Simulation summary

According to LDA, ZnHfN₂ [P3m1] has an E_form of -1.32 eV atom⁻¹.
According to DD-r2SCANH, ordered Cd₀.₂Zn₀.₈Te [P3m1] has a calculated minimum direct band gap of 2.139 eV.